Computed values

gamma-P3N5 [Imm2], (100) surface, 3.9 Å film
functional: HSE
theoretical smallest direct gap: 0.696 eV

TiO, (10-11) film, about 7 Å thick, with Se for the outermost O
functional: r²SCAN
density of states within about 0.2 eV of the Fermi level: 0.651 states/eV per atom